First-principles data

formula, space group, system, theory, density of states N(E) averaged over approximately EF ± 0.2 eV [states/eV per atom]
TiMoCu, No. 129, ε_biax = +0.75% in the (100) plane, AM05, 0.545
Hf2V2C3, No. 139, -, AM05, 0.801